DFT results

monoclinic HfO2 (P21/c), Al on Hf's site next to Al on Hf's site, net spin 1 μB at charge -1 and 0 μB at charge -2, in a metastable form at charge -1 / HISS (remark: one charge is never the lowest (negative U); such barriers missed their lab check, and real ones can be far lower) / classical e⁻ capture barrier (CCD curve crossing, q_initial = -1) 1.81 eV / non-radiative electron-capture barrier by Marcus theory, starting from charge state -1 2.36 eV
C replacing O near the interface of an amorphous SiO2 layer on amorphous InGaZnO4, d_int = 5.4 Å (in a-InGaZnO4, from interface #1) / TASK (remark: one site in one model; a metastable level in HSE06; the glass itself may hold the carrier; includes a wider rearrangement of the stack; an unsure charge correction; the same calculation in HSE06 missed its lab check) / trap energy ET − EV for the +3/+2 transition, with respect to the a-InGaZnO4 valence band 1.54 eV
dissociation of WOF4* into WF4* and O* on the Si-terminated (112) surface of tetragonal WSi2 precovered with 14.5 Si/nm², A = 1.24 nm² / r2SCAN+rVV10//rev-vdW-DF2 (remark: the same calculation in rev-vdW-DF2 missed its lab check on clean surfaces' barriers; an adsorbed state may be short-lived; the search may have missed a lower arrangement of the layer; only an estimate, as no saddle converged) / activation barrier relative to the adsorbed reactant 0.31 eV
nitrided SiO2 film on the polar 4H-SiC surfaces, Si atom (bonded to 4 O at 1.56 to 1.83 Å; 2.9 Å from the defect's centre; 3.4 Å into the amorphous SiO2 from the interface at the C face (000-1) of 4H-SiC) at an O vacancy (charge +2; 4.3 Å into the amorphous SiO2 from the interface at the C face (000-1) of 4H-SiC) in a stack / r2SCAN ΔSCF on HSE06 geometries (remark: atoms' shifts narrowly missed their lab check; one small model of the interface; atoms move off their sites; a final state kept from drawing electrons into an empty level; the frozen core made Si's shifts 12% too large in test molecules; includes this model's interface dipole) / Si 2p binding energy shift with respect to the average in the interior of defect-free 4H-SiC 4.90 eV